Simulation summary

Q: What does RPBE//r2SCAN+rVV10 give for the etch step (*O)3SiF + HF(g) + NH3(g) → (*O)2SiF2 + *OH + NH3(g) (HF breaking the Si-O back bond, with NH3 as the proton's relay) on non-crystalline SiO2 with free OH at an areal density of 1.4 nm⁻² (Si site with initial bond lengths Si-F 1.58 Å and Si-O 1.63, 1.63, 1.65 Å, breaking the 1.65 Å bond, 1.45 nm² cell) (remark: not checked against measurements; one patch of a glass that a learned potential made; one site of one small amorphous model; the surface is metastable, as it has a lower form)?
A: The coadsorption energy E_coads of both reactant molecules (negative = bound) is -0.60 eV, the ΣE(isolated products) − ΣE(isolated reactants) is -1.50 eV, the overall reaction energy at the best site identified (reactants and products both separated) is -1.53 eV, the reaction energy before product desorption (relative to isolated reactants) is -1.83 eV and the desorption energy of the gas-phase product is 0.32 eV.